Relaxed structures from a DFT study of these cases:
- a 2-atom Sn cluster on monolayer MoSe2
- a single Sn adatom on monolayer MoSe2
- a 3-atom Sn cluster on monolayer MoSe2
- a 4-atom Sn cluster on monolayer MoSe2
- a 5-atom Sn cluster on monolayer MoSe2
- a 6-atom Sn cluster on monolayer MoSe2

They can include metastable forms and reference structures, such as a clean host or a free molecule. Learned potentials proposed many of the starting structures, and made any amorphous part.

A slab (Mo16Se32Sn, net moment 2 μB), relaxed in r2SCAN+rVV10:
49
Lattice="13.2152 0 0 6.6076 11.4447 0 0 0 21.8" pbc="T T F"
Se 4.953 0.944 1.992
Se 8.261 0.946 1.993
Se 1.652 0.954 2.002
Se 11.563 0.954 2.003
Se 3.295 3.82 1.992
Se 6.61 3.814 2.007
Se 9.918 3.816 1.991
Se 13.215 3.816 2.002
Se 4.948 6.683 1.994
Se 8.266 6.683 1.999
Se 11.565 6.678 2.006
Se 14.87 6.677 2.007
Se 6.606 9.538 2.003
Se 9.913 9.537 2.003
Se 13.215 9.537 2.008
Se 16.52 9.536 2.004
Mo 4.927 2.845 3.643
Mo 8.288 2.845 3.647
Mo 6.605 5.753 3.646
Mo 0 0.001 3.658
Mo 3.305 -0.001 3.659
Mo 6.607 0.006 3.659
Mo 11.561 2.864 3.657
Mo 14.867 2.864 3.657
Mo 3.309 5.719 3.661
Mo 9.908 5.716 3.658
Mo 13.215 5.721 3.661
Mo 4.953 8.58 3.66
Mo 8.261 8.585 3.656
Mo 11.561 8.584 3.663
Mo 14.869 8.584 3.662
Mo 16.515 11.443 3.658
Se 1.651 0.955 5.314
Se 4.952 0.958 5.318
Se 8.262 0.956 5.32
Se 11.564 0.954 5.312
Se 3.306 3.809 5.318
Se 6.608 3.814 5.275
Se 9.913 3.81 5.318
Se 13.215 3.813 5.315
Se 4.96 6.676 5.321
Se 8.258 6.676 5.317
Se 11.562 6.673 5.316
Se 14.869 6.675 5.317
Se 6.608 9.54 5.314
Se 9.909 9.538 5.317
Se 13.216 9.541 5.317
Se 16.52 9.539 5.318
Sn 6.69 3.88 7.925

A slab (Mo16Se32Sn, net moment 2 μB), relaxed in r2SCAN+rVV10:
49
Lattice="13.2152 0 0 6.6076 11.4447 0 0 0 21.8" pbc="T T F"
Se 1.651 0.954 2.007
Se 4.948 0.96 1.992
Se 8.268 0.96 1.993
Se 11.563 0.954 2.008
Se 3.303 3.814 2.003
Se 6.607 3.814 2.003
Se 9.913 3.813 2.002
Se 13.216 3.814 2.007
Se 4.954 6.677 2.002
Se 8.26 6.677 2.001
Se 11.562 6.667 1.989
Se 14.869 6.667 1.992
Se 6.607 9.539 2.003
Se 9.902 9.54 1.99
Se 13.215 9.537 2.01
Se 16.529 9.541 1.993
Mo 6.607 0.031 3.644
Mo 11.535 8.567 3.642
Mo 14.894 8.568 3.644
Mo 1.654 2.862 3.663
Mo 4.954 2.859 3.659
Mo 8.262 2.861 3.658
Mo 11.562 2.862 3.663
Mo 6.607 5.723 3.657
Mo 9.914 5.721 3.656
Mo 13.214 5.729 3.658
Mo 16.516 5.721 3.658
Mo 4.956 8.586 3.659
Mo 8.259 8.587 3.657
Mo 6.608 11.443 3.663
Mo 9.917 11.441 3.658
Mo 16.514 11.441 3.661
Se 1.656 0.951 5.317
Se 4.959 0.953 5.319
Se 8.255 0.955 5.319
Se 11.561 0.953 5.318
Se 3.306 3.816 5.318
Se 6.608 3.817 5.314
Se 9.91 3.817 5.317
Se 13.215 3.82 5.317
Se 4.957 6.675 5.315
Se 8.26 6.676 5.313
Se 11.56 6.68 5.318
Se 14.868 6.679 5.319
Se 6.609 9.535 5.318
Se 9.913 9.532 5.318
Se 13.213 9.536 5.274
Se 16.517 9.533 5.32
Sn 13.269 9.559 7.927

A slab (Mo16Se32Sn, net moment 2 μB), relaxed in r2SCAN+rVV10:
49
Lattice="13.2152 0 0 6.6076 11.4447 0 0 0 21.8" pbc="T T F"
Se 1.651 0.953 2.012
Se 4.965 0.955 1.992
Se 8.26 0.955 2.002
Se 11.554 0.956 1.993
Se 3.309 3.82 1.989
Se 6.609 3.815 2.007
Se 9.911 3.815 2.006
Se 13.207 3.821 1.993
Se 4.958 6.676 2.002
Se 8.26 6.676 2.005
Se 11.562 6.675 2.002
Se 14.864 6.676 2.001
Se 6.605 9.528 1.992
Se 9.914 9.528 1.992
Se 13.214 9.537 2.001
Se 16.52 9.538 2.002
Mo 14.868 2.893 3.645
Mo 9.939 11.43 3.645
Mo 19.795 11.428 3.646
Mo 6.61 0.001 3.657
Mo 9.911 0.002 3.659
Mo 4.951 2.858 3.658
Mo 8.26 2.86 3.663
Mo 11.568 2.858 3.66
Mo 3.305 5.722 3.654
Mo 6.607 5.723 3.662
Mo 9.913 5.723 3.663
Mo 13.214 5.722 3.659
Mo 4.958 8.582 3.658
Mo 8.259 8.589 3.659
Mo 11.562 8.582 3.658
Mo 14.867 8.584 3.657
Se 11.563 0.95 5.32
Se 1.652 0.954 5.275
Se 4.956 0.951 5.318
Se 8.259 0.951 5.319
Se 3.301 3.817 5.319
Se 6.604 3.813 5.318
Se 9.914 3.814 5.319
Se 13.219 3.816 5.319
Se 4.952 6.675 5.316
Se 8.259 6.68 5.318
Se 11.565 6.677 5.317
Se 14.87 6.677 5.314
Se 6.604 9.539 5.32
Se 9.915 9.54 5.318
Se 13.217 9.537 5.315
Se 16.518 9.536 5.316
Sn 1.639 1.021 7.928

A slab (Mo16Se32Sn, net moment 2 μB), relaxed in PBEsol:
49
Lattice="13.0708 0 0 6.5354 11.3196 0 0 0 21.5617" pbc="T T F"
Se 4.893 0.951 1.943
Se 8.178 0.951 1.943
Se 11.434 6.592 1.944
Se 14.707 6.592 1.943
Se 9.792 9.437 1.944
Se 16.349 9.437 1.943
Se 1.634 0.943 1.962
Se 11.437 0.943 1.962
Se 3.267 3.773 1.957
Se 6.535 3.772 1.957
Se 9.804 3.773 1.957
Se 13.071 3.773 1.962
Se 4.901 6.604 1.957
Se 8.17 6.604 1.957
Se 6.536 9.434 1.957
Se 13.071 9.433 1.964
Mo 6.536 0.035 3.601
Mo 1.636 2.831 3.623
Mo 4.899 2.828 3.619
Mo 8.171 2.828 3.619
Mo 11.435 2.831 3.623
Mo 6.535 5.66 3.618
Mo 9.806 5.659 3.62
Mo 13.071 5.668 3.619
Mo 16.336 5.659 3.619
Mo 8.17 8.492 3.619
Mo 11.407 8.472 3.602
Mo 14.735 8.473 3.601
Mo 17.972 8.493 3.619
Mo 6.535 11.317 3.623
Mo 9.81 11.316 3.619
Mo 16.331 11.315 3.619
Se 13.072 9.433 5.226
Se 1.638 0.941 5.284
Se 4.907 0.942 5.287
Se 8.164 0.941 5.288
Se 11.433 0.941 5.284
Se 3.27 3.775 5.284
Se 6.535 3.774 5.281
Se 9.801 3.774 5.285
Se 13.071 3.778 5.284
Se 4.902 6.603 5.281
Se 8.168 6.603 5.282
Se 11.436 6.608 5.288
Se 14.706 6.609 5.287
Se 6.535 9.431 5.285
Se 9.807 9.43 5.287
Se 16.334 9.429 5.288
Sn 13.133 9.455 7.857

A slab (Mo16Se32Sn, net moment 2 μB), relaxed in rev-vdW-DF2:
49
Lattice="13.2148 0 0 6.6074 11.4444 0 0 0 21.7994" pbc="T T F"
Se 1.652 0.954 1.992
Se 4.948 0.961 1.975
Se 8.267 0.961 1.974
Se 11.563 0.954 1.992
Se 3.303 3.814 1.987
Se 6.607 3.814 1.987
Se 9.912 3.814 1.987
Se 13.215 3.815 1.992
Se 4.955 6.676 1.987
Se 8.26 6.676 1.987
Se 11.561 6.665 1.975
Se 14.869 6.666 1.975
Se 6.608 9.538 1.987
Se 9.901 9.54 1.975
Se 13.216 9.537 1.998
Se 16.528 9.54 1.974
Mo 6.608 0.036 3.644
Mo 11.532 8.566 3.643
Mo 14.898 8.566 3.644
Mo 1.654 2.862 3.663
Mo 4.953 2.86 3.658
Mo 8.261 2.86 3.658
Mo 11.561 2.862 3.662
Mo 6.607 5.722 3.657
Mo 9.914 5.721 3.659
Mo 13.215 5.73 3.659
Mo 16.516 5.721 3.658
Mo 8.259 8.586 3.659
Mo 18.17 8.586 3.658
Mo 6.607 11.442 3.662
Mo 9.918 11.441 3.659
Mo 16.511 11.44 3.659
Se 1.655 0.952 5.333
Se 4.959 0.955 5.336
Se 8.256 0.954 5.337
Se 11.559 0.952 5.333
Se 3.306 3.816 5.334
Se 6.607 3.816 5.33
Se 9.909 3.815 5.334
Se 13.215 3.819 5.333
Se 4.956 6.676 5.33
Se 8.258 6.675 5.331
Se 11.561 6.679 5.336
Se 14.87 6.678 5.336
Se 6.607 9.535 5.334
Se 9.912 9.534 5.336
Se 13.215 9.537 5.281
Se 16.517 9.534 5.337
Sn 13.243 9.546 7.958

A slab (Mo16Se32Sn2), relaxed in r2SCAN+rVV10:
50
Lattice="13.2152 0 0 6.6076 11.4447 0 0 0 21.8" pbc="T T F"
Se 4.955 0.947 2.004
Se 8.263 0.949 2.006
Se 1.653 0.958 2.005
Se 11.563 0.96 2.007
Se 3.3 3.816 2.002
Se 6.607 3.783 1.964
Se 9.913 3.816 2.001
Se 13.214 3.821 2.012
Se 4.945 6.682 2.001
Se 8.271 6.683 2
Se 11.571 6.679 2.006
Se 14.861 6.678 2.007
Se 9.918 9.541 2
Se 13.217 9.533 2.014
Se 16.514 9.541 2.002
Se 6.608 9.559 1.972
Mo 6.607 5.674 3.614
Mo 4.981 8.616 3.642
Mo 8.234 8.618 3.641
Mo 3.303 0 3.661
Mo 6.607 0 3.663
Mo 9.913 -0.001 3.663
Mo 1.652 2.862 3.663
Mo 4.962 2.861 3.653
Mo 8.251 2.863 3.653
Mo 11.558 2.864 3.664
Mo 9.931 5.717 3.66
Mo 13.214 5.728 3.671
Mo 16.5 5.718 3.663
Mo 11.559 8.578 3.667
Mo 14.872 8.577 3.668
Mo 6.606 11.441 3.657
Se 1.651 0.955 5.317
Se 4.955 0.956 5.317
Se 8.261 0.957 5.317
Se 11.564 0.956 5.318
Se 3.307 3.813 5.32
Se 6.606 3.815 5.311
Se 9.905 3.816 5.322
Se 13.215 3.813 5.322
Se 4.993 6.663 5.272
Se 8.225 6.663 5.272
Se 11.561 6.677 5.33
Se 14.869 6.676 5.331
Se 6.609 9.54 5.329
Se 9.896 9.536 5.315
Se 13.215 9.538 5.322
Se 16.537 9.533 5.318
Sn 8.028 6.837 7.948
Sn 5.218 6.873 7.952

A slab (Mo16Se32Sn2), relaxed in r2SCAN+rVV10:
50
Lattice="13.2152 0 0 6.6076 11.4447 0 0 0 21.8" pbc="T T F"
Se 1.65 0.948 2.004
Se 4.954 0.948 2.001
Se 8.258 0.958 2.002
Se 11.566 0.96 2.003
Se 3.304 3.782 1.966
Se 6.611 3.815 2.001
Se 9.912 3.821 2.01
Se 13.213 3.817 2.003
Se 4.966 6.682 2.001
Se 8.266 6.678 2.006
Se 11.557 6.677 2.006
Se 14.855 6.682 2
Se 6.613 9.541 2.001
Se 9.91 9.533 2.012
Se 13.21 9.541 1.998
Se 16.521 9.559 1.972
Mo 3.303 5.676 3.615
Mo 14.892 8.618 3.64
Mo 18.146 8.616 3.643
Mo 3.303 0 3.663
Mo 6.608 0.001 3.659
Mo 9.913 0 3.655
Mo 13.214 0.001 3.662
Mo 1.659 2.861 3.655
Mo 4.95 2.861 3.653
Mo 8.259 2.862 3.662
Mo 11.566 2.864 3.663
Mo 6.627 5.717 3.662
Mo 9.911 5.727 3.671
Mo 13.195 5.72 3.664
Mo 8.256 8.578 3.668
Mo 11.567 8.578 3.666
Se 1.651 0.955 5.319
Se 4.957 0.955 5.317
Se 8.259 0.953 5.317
Se 11.562 0.955 5.319
Se 3.305 3.813 5.311
Se 6.605 3.812 5.32
Se 9.911 3.813 5.324
Se 13.218 3.814 5.321
Se 4.919 6.661 5.276
Se 8.257 6.676 5.332
Se 11.564 6.678 5.332
Se 14.904 6.665 5.275
Se 6.592 9.536 5.317
Se 9.912 9.538 5.323
Se 13.231 9.537 5.314
Se 16.518 9.544 5.328
Sn 4.719 6.843 7.958
Sn 15.121 6.814 7.957

A slab (Mo16Se32Sn2), relaxed in PBEsol:
50
Lattice="13.0708 0 0 6.5354 11.3196 0 0 0 21.5617" pbc="T T F"
Se 3.268 3.742 1.916
Se 16.339 9.454 1.925
Se 1.633 0.938 1.958
Se 4.904 0.937 1.959
Se 8.168 0.948 1.96
Se 11.437 0.947 1.959
Se 6.537 3.773 1.955
Se 9.803 3.779 1.964
Se 13.068 3.773 1.954
Se 4.913 6.611 1.953
Se 8.178 6.606 1.958
Se 11.43 6.606 1.959
Se 14.694 6.609 1.954
Se 6.542 9.436 1.954
Se 9.803 9.43 1.968
Se 13.064 9.437 1.955
Mo -0.001 -0.001 3.622
Mo 3.268 0.001 3.625
Mo 6.537 -0.001 3.623
Mo 1.641 2.832 3.613
Mo 4.894 2.832 3.613
Mo 8.167 2.833 3.623
Mo 11.438 2.832 3.622
Mo 3.268 5.614 3.575
Mo 6.556 5.657 3.619
Mo 9.803 5.665 3.631
Mo 13.051 5.655 3.62
Mo 8.165 8.484 3.628
Mo 11.441 8.484 3.629
Mo 14.73 8.522 3.601
Mo 17.947 8.523 3.602
Mo 16.338 11.315 3.618
Se 4.866 6.59 5.234
Se 14.74 6.589 5.233
Se 1.632 0.948 5.283
Se 4.903 0.948 5.284
Se 8.172 0.945 5.285
Se 11.435 0.944 5.283
Se 3.267 3.776 5.281
Se 6.531 3.773 5.286
Se 9.803 3.772 5.288
Se 13.074 3.772 5.286
Se 8.167 6.604 5.298
Se 11.44 6.603 5.298
Se 6.519 9.43 5.284
Se 9.803 9.434 5.29
Se 13.088 9.429 5.285
Se 16.338 9.431 5.302
Sn 4.672 6.867 7.894
Sn 14.928 6.882 7.893

A slab (Mo16Se32Sn2), relaxed in rev-vdW-DF2:
50
Lattice="13.2148 0 0 6.6074 11.4444 0 0 0 21.7994" pbc="T T F"
Se 3.304 3.782 1.949
Se 1.651 0.949 1.989
Se 4.956 0.949 1.989
Se 8.258 0.959 1.989
Se 11.564 0.958 1.989
Se 6.609 3.815 1.986
Se 9.911 3.82 1.994
Se 13.213 3.815 1.986
Se 4.967 6.682 1.985
Se 8.266 6.678 1.99
Se 11.556 6.678 1.989
Se 14.856 6.682 1.985
Se 6.613 9.541 1.984
Se 9.911 9.534 1.998
Se 13.209 9.54 1.984
Se 16.518 9.559 1.955
Mo 3.304 5.674 3.615
Mo 14.892 8.618 3.641
Mo 18.145 8.618 3.641
Mo 3.304 0 3.664
Mo 6.609 0 3.661
Mo 13.214 0 3.661
Mo 1.659 2.862 3.655
Mo 4.948 2.862 3.655
Mo 8.258 2.863 3.662
Mo 11.565 2.863 3.663
Mo 6.628 5.718 3.661
Mo 9.911 5.727 3.67
Mo 13.194 5.717 3.661
Mo 8.255 8.578 3.667
Mo 11.567 8.578 3.667
Mo 16.518 11.441 3.657
Se 1.651 0.956 5.334
Se 4.957 0.956 5.334
Se 8.26 0.954 5.334
Se 11.561 0.954 5.334
Se 3.304 3.815 5.33
Se 6.605 3.813 5.336
Se 9.911 3.813 5.339
Se 13.218 3.813 5.336
Se 4.92 6.663 5.284
Se 8.258 6.676 5.347
Se 11.565 6.676 5.347
Se 14.902 6.663 5.283
Se 6.592 9.535 5.332
Se 9.911 9.537 5.339
Se 13.23 9.535 5.332
Se 16.518 9.539 5.348
Sn 4.729 6.871 7.999
Sn 15.09 6.902 7.995

A slab (Mo16Se32Sn3), relaxed in r2SCAN+rVV10:
51
Lattice="13.2152 0 0 6.6076 11.4447 0 0 0 21.8" pbc="T T F"
Se 1.663 0.962 2.003
Se 4.955 0.954 2.02
Se 8.249 0.962 2.004
Se 11.563 0.97 1.988
Se 3.302 3.801 2.004
Se 6.609 3.802 2.003
Se 9.911 3.815 2.016
Se 13.215 3.814 2.016
Se 4.956 6.646 1.98
Se 8.274 6.668 1.988
Se 11.563 6.676 2.016
Se 14.852 6.668 1.988
Se 9.924 9.543 2.003
Se 13.202 9.543 2.004
Se 6.634 9.553 1.98
Se 16.493 9.552 1.98
Mo 9.915 0.021 3.649
Mo 13.213 0.021 3.648
Mo 6.628 5.715 3.649
Mo 16.499 5.715 3.648
Mo 4.955 8.584 3.584
Mo 8.277 8.571 3.648
Mo 14.85 8.57 3.648
Mo 1.654 2.859 3.671
Mo 4.956 2.867 3.67
Mo 8.257 2.86 3.67
Mo 11.563 2.856 3.669
Mo 9.907 5.725 3.669
Mo 13.22 5.725 3.669
Mo 11.563 8.587 3.671
Mo 9.905 11.441 3.671
Mo 13.221 11.442 3.67
Se 11.564 0.943 5.327
Se 1.642 0.951 5.328
Se 4.956 0.954 5.326
Se 8.269 0.951 5.327
Se 3.302 3.825 5.327
Se 6.61 3.824 5.327
Se 9.911 3.815 5.328
Se 13.216 3.815 5.328
Se 4.955 6.707 5.262
Se 8.251 6.682 5.327
Se 11.563 6.676 5.328
Se 14.876 6.681 5.327
Se 6.581 9.522 5.261
Se 9.904 9.531 5.328
Se 13.223 9.531 5.327
Se 16.546 9.521 5.262
Sn 4.965 6.844 7.964
Sn 6.46 9.451 7.963
Sn 16.664 9.46 7.964

A slab (Mo16Se32Sn3), relaxed in r2SCAN+rVV10:
51
Lattice="13.2152 0 0 6.6076 11.4447 0 0 0 21.8" pbc="T T F"
Se 4.956 0.947 2.038
Se 1.655 0.953 2.004
Se 8.256 0.953 2.004
Se 11.563 0.958 1.997
Se 3.304 3.807 1.994
Se 6.607 3.807 1.993
Se 9.912 3.817 2.001
Se 13.215 3.817 2.002
Se 4.956 6.673 1.985
Se 8.262 6.671 1.988
Se 11.563 6.69 2.01
Se 14.865 6.671 1.989
Se 6.607 9.541 1.986
Se 9.915 9.544 2.003
Se 13.212 9.544 2.004
Se 16.519 9.541 1.987
Mo 3.305 5.72 3.645
Mo 6.606 5.721 3.644
Mo 4.956 8.584 3.642
Mo 8.252 8.578 3.64
Mo 14.874 8.578 3.641
Mo 9.914 0 3.654
Mo 13.213 0 3.654
Mo 1.651 2.86 3.656
Mo 4.955 2.875 3.659
Mo 8.26 2.859 3.656
Mo 11.563 2.862 3.657
Mo 9.908 5.726 3.657
Mo 13.218 5.726 3.657
Mo 11.563 8.599 3.674
Mo 9.895 11.435 3.677
Mo 13.232 11.435 3.678
Se 1.635 0.955 5.324
Se 8.277 0.955 5.324
Se 11.563 0.953 5.312
Se 3.305 3.819 5.309
Se 6.607 3.82 5.307
Se 9.911 3.819 5.314
Se 13.215 3.819 5.315
Se 4.956 6.679 5.302
Se 8.251 6.676 5.306
Se 11.563 6.68 5.321
Se 14.875 6.675 5.307
Se 6.602 9.533 5.304
Se 9.886 9.532 5.317
Se 13.24 9.533 5.318
Se 16.525 9.533 5.304
Se 4.956 0.942 5.375
Sn 4.965 2.356 8.002
Sn 11.561 10.609 7.971
Sn 4.967 0.727 10.198

A slab (Mo16Se32Sn3), relaxed in r2SCAN+rVV10:
51
Lattice="13.2152 0 0 6.6076 11.4447 0 0 0 21.8" pbc="T T F"
Se 8.272 0.947 2.01
Se 11.567 0.949 2.002
Se 1.651 0.952 2.003
Se 4.958 0.953 2.002
Se 3.308 3.813 1.997
Se 6.609 3.813 2.002
Se 9.906 3.817 1.99
Se 13.219 3.813 1.987
Se 4.957 6.678 2.003
Se 8.254 6.68 1.994
Se 11.56 6.678 1.986
Se 14.87 6.674 1.986
Se 6.601 9.541 2.037
Se 9.905 9.54 1.994
Se 13.211 9.541 1.99
Se 16.525 9.537 2.003
Mo 11.562 2.87 3.641
Mo 9.911 5.725 3.645
Mo 13.215 5.722 3.642
Mo 11.561 8.582 3.645
Mo 14.859 8.58 3.641
Mo 3.303 0.001 3.656
Mo 13.215 0.02 3.675
Mo 1.653 2.863 3.654
Mo 4.957 2.86 3.658
Mo 8.265 2.861 3.658
Mo 3.303 5.72 3.654
Mo 6.606 5.723 3.656
Mo 8.27 8.578 3.66
Mo 18.154 8.573 3.675
Mo 13.218 11.44 3.658
Mo 16.533 11.437 3.673
Se 1.661 0.968 5.323
Se 4.959 0.952 5.315
Se 8.264 0.951 5.322
Se 11.572 0.977 5.318
Se 3.302 3.816 5.312
Se 6.611 3.813 5.315
Se 9.915 3.822 5.307
Se 13.215 3.822 5.304
Se 4.948 6.661 5.323
Se 8.263 6.675 5.309
Se 11.566 6.675 5.303
Se 14.86 6.673 5.304
Se 9.914 9.535 5.309
Se 13.211 9.53 5.307
Se 16.504 9.518 5.318
Se 6.596 9.544 5.37
Sn 7.782 8.865 7.981
Sn 18.226 10.463 7.989
Sn 6.395 9.674 10.194

A slab (Mo16Se32Sn3), relaxed in PBEsol:
51
Lattice="13.0708 0 0 6.5354 11.3196 0 0 0 21.5617" pbc="T T F"
Se 11.437 0.961 1.94
Se 4.902 6.57 1.933
Se 8.184 6.594 1.94
Se 14.69 6.594 1.94
Se 6.564 9.45 1.933
Se 16.309 9.45 1.933
Se 4.902 0.943 1.976
Se 1.645 0.952 1.957
Se 8.158 0.952 1.957
Se 3.266 3.759 1.957
Se 6.537 3.759 1.957
Se 9.803 3.773 1.972
Se 13.071 3.773 1.973
Se 11.437 6.603 1.973
Se 9.817 9.438 1.957
Se 13.058 9.438 1.957
Mo 4.902 8.49 3.542
Mo 9.807 0.021 3.608
Mo 13.066 0.021 3.608
Mo 1.637 2.828 3.631
Mo 4.901 2.839 3.631
Mo 8.166 2.828 3.631
Mo 11.437 2.822 3.631
Mo 6.556 5.652 3.608
Mo 9.797 5.663 3.631
Mo 13.077 5.664 3.631
Mo 16.317 5.653 3.608
Mo 8.186 8.476 3.608
Mo 11.437 8.493 3.631
Mo 14.688 8.475 3.608
Mo 9.796 11.316 3.631
Mo 13.078 11.315 3.631
Se 4.902 6.636 5.223
Se 6.508 9.417 5.223
Se 16.367 9.417 5.223
Se 1.623 0.939 5.294
Se 4.902 0.943 5.29
Se 8.18 0.939 5.294
Se 11.437 0.929 5.297
Se 3.266 3.784 5.294
Se 6.537 3.784 5.294
Se 9.803 3.773 5.294
Se 13.071 3.773 5.294
Se 8.156 6.61 5.297
Se 11.437 6.604 5.294
Se 14.717 6.61 5.297
Se 9.795 9.426 5.294
Se 13.08 9.426 5.294
Sn 4.902 6.755 7.91
Sn 6.407 9.361 7.91
Sn 16.471 9.358 7.91

A slab (Mo16Se32Sn3), relaxed in rev-vdW-DF2:
51
Lattice="13.2148 0 0 6.6074 11.4444 0 0 0 21.7994" pbc="T T F"
Se 1.663 0.962 1.987
Se 4.956 0.954 2.006
Se 8.249 0.962 1.987
Se 11.563 0.97 1.97
Se 3.302 3.802 1.987
Se 6.609 3.801 1.987
Se 9.911 3.815 2.001
Se 13.215 3.815 2.001
Se 4.955 6.645 1.967
Se 8.274 6.667 1.971
Se 11.563 6.676 2.001
Se 14.852 6.667 1.97
Se 9.924 9.542 1.987
Se 13.202 9.542 1.987
Se 6.634 9.552 1.966
Se 16.492 9.552 1.967
Mo 9.915 0.023 3.649
Mo 13.211 0.023 3.648
Mo 6.629 5.714 3.649
Mo 16.496 5.714 3.649
Mo 4.956 8.583 3.587
Mo 8.277 8.568 3.648
Mo 14.849 8.568 3.648
Mo 1.655 2.859 3.67
Mo 4.955 2.869 3.67
Mo 8.256 2.859 3.67
Mo 11.563 2.855 3.67
Mo 9.906 5.725 3.669
Mo 13.22 5.725 3.669
Mo 11.563 8.586 3.67
Mo 9.904 11.44 3.669
Mo 13.222 11.44 3.669
Se 11.563 0.943 5.345
Se 1.643 0.952 5.343
Se 4.956 0.954 5.339
Se 8.268 0.951 5.343
Se 3.301 3.824 5.343
Se 6.61 3.824 5.343
Se 9.911 3.814 5.343
Se 13.215 3.814 5.343
Se 4.956 6.706 5.275
Se 8.25 6.681 5.345
Se 11.563 6.676 5.343
Se 14.875 6.681 5.345
Se 6.582 9.522 5.274
Se 9.905 9.53 5.343
Se 13.221 9.53 5.343
Se 16.544 9.522 5.275
Sn 4.955 6.822 8.011
Sn 6.485 9.47 8.011
Sn 16.644 9.466 8.011

A slab (Mo16Se32Sn3), relaxed in PBEsol:
51
Lattice="13.0708 0 0 6.5354 11.3196 0 0 0 21.5617" pbc="T T F"
Se 3.272 3.771 1.949
Se 9.798 3.776 1.945
Se 13.073 3.771 1.939
Se 8.164 6.606 1.947
Se 11.431 6.606 1.94
Se 14.708 6.603 1.939
Se 9.798 9.436 1.947
Se 13.066 9.437 1.945
Se 1.633 0.94 1.955
Se 4.904 0.942 1.956
Se 8.183 0.935 1.967
Se 11.439 0.938 1.957
Se 6.538 3.772 1.956
Se 4.904 6.605 1.954
Se 6.528 9.437 1.987
Se 16.344 9.434 1.957
Mo 3.266 0 3.617
Mo 13.071 0.021 3.634
Mo 1.635 2.832 3.611
Mo 4.902 2.829 3.617
Mo 8.175 2.831 3.619
Mo 11.436 2.839 3.602
Mo 3.267 5.658 3.611
Mo 6.534 5.662 3.616
Mo 9.802 5.664 3.607
Mo 13.071 5.66 3.6
Mo 8.18 8.483 3.616
Mo 11.433 8.489 3.607
Mo 14.697 8.486 3.602
Mo 17.954 8.479 3.634
Mo 13.073 11.314 3.619
Mo 16.355 11.31 3.637
Se 4.904 0.942 5.281
Se 8.173 0.941 5.289
Se 1.643 0.959 5.288
Se 11.449 0.963 5.29
Se 3.266 3.774 5.277
Se 6.538 3.772 5.28
Se 9.807 3.782 5.274
Se 13.071 3.782 5.269
Se 4.893 6.587 5.288
Se 8.171 6.608 5.279
Se 11.442 6.6 5.269
Se 14.698 6.599 5.269
Se 6.525 9.439 5.328
Se 9.8 9.429 5.279
Se 13.066 9.425 5.274
Se 16.327 9.412 5.29
Sn 7.737 8.747 7.878
Sn 18.039 10.345 7.871
Sn 6.339 9.56 10.094

A slab (Mo16Se32Sn3), relaxed in rev-vdW-DF2:
51
Lattice="13.2148 0 0 6.6074 11.4444 0 0 0 21.7994" pbc="T T F"
Se 8.27 0.947 1.995
Se 1.651 0.952 1.985
Se 4.958 0.953 1.987
Se 11.566 0.95 1.985
Se 3.308 3.813 1.982
Se 6.609 3.813 1.987
Se 9.906 3.816 1.976
Se 13.217 3.813 1.973
Se 4.956 6.677 1.985
Se 8.254 6.679 1.978
Se 11.559 6.678 1.973
Se 14.869 6.675 1.973
Se 6.602 9.54 2.016
Se 9.906 9.54 1.978
Se 13.211 9.541 1.976
Se 16.523 9.536 1.985
Mo 11.562 2.87 3.643
Mo 9.91 5.725 3.647
Mo 13.215 5.722 3.643
Mo 11.56 8.583 3.647
Mo 14.858 8.58 3.643
Mo 3.302 0.001 3.656
Mo 13.216 0.02 3.671
Mo 1.653 2.863 3.653
Mo 4.957 2.861 3.659
Mo 8.264 2.862 3.659
Mo 3.303 5.72 3.653
Mo 6.606 5.723 3.656
Mo 8.27 8.577 3.658
Mo 18.153 8.572 3.671
Mo 13.217 11.44 3.659
Mo 16.533 11.436 3.671
Se 1.66 0.967 5.338
Se 4.958 0.952 5.331
Se 8.264 0.951 5.337
Se 11.573 0.972 5.332
Se 3.302 3.816 5.328
Se 6.611 3.814 5.331
Se 9.914 3.822 5.325
Se 13.215 3.822 5.321
Se 4.949 6.662 5.338
Se 8.261 6.677 5.326
Se 11.566 6.674 5.32
Se 14.86 6.673 5.321
Se 9.911 9.535 5.326
Se 13.21 9.53 5.325
Se 16.507 9.519 5.332
Se 6.598 9.543 5.373
Sn 7.791 8.855 8.023
Sn 18.179 10.487 8.04
Sn 6.38 9.677 10.256

A slab (Mo16Se32Sn4), relaxed in r2SCAN+rVV10:
52
Lattice="13.2152 0 0 6.6076 11.4447 0 0 0 21.8" pbc="T T F"
Se 1.654 0.952 2.007
Se 4.95 0.962 1.992
Se 8.262 0.953 1.992
Se 11.566 0.951 2.008
Se 3.299 3.816 1.994
Se 6.606 3.818 1.991
Se 9.913 3.813 1.992
Se 13.217 3.815 2.002
Se 4.955 6.678 1.998
Se 8.253 6.68 1.992
Se 11.567 6.68 1.994
Se 14.868 6.678 2.005
Se 6.611 9.535 2.011
Se 9.919 9.534 2.018
Se 13.213 9.533 1.994
Se 16.52 9.534 2.003
Mo 6.6 0.01 3.639
Mo 4.955 2.868 3.648
Mo 8.257 2.862 3.647
Mo 9.899 5.722 3.639
Mo 3.31 0.01 3.663
Mo 1.654 2.862 3.658
Mo 11.563 2.864 3.658
Mo 3.311 5.717 3.652
Mo 6.606 5.722 3.651
Mo 13.213 5.717 3.659
Mo 4.954 8.58 3.663
Mo 8.257 8.573 3.665
Mo 11.572 8.577 3.669
Mo 14.868 8.587 3.661
Mo 6.61 11.443 3.667
Mo 16.515 11.441 3.659
Se 1.652 0.961 5.325
Se 4.96 0.972 5.318
Se 8.254 0.96 5.31
Se 11.56 0.956 5.316
Se 3.309 3.813 5.319
Se 6.607 3.815 5.307
Se 9.904 3.815 5.31
Se 13.217 3.804 5.327
Se 4.959 6.668 5.318
Se 8.254 6.664 5.319
Se 11.556 6.658 5.292
Se 14.869 6.672 5.316
Se 6.605 9.535 5.324
Se 9.914 9.539 5.325
Se 16.524 9.54 5.329
Se 13.224 9.555 5.29
Sn 11.557 6.923 8.42
Sn 10.194 9.437 8.401
Sn 13.058 9.509 8.389
Sn 14.403 6.993 8.524
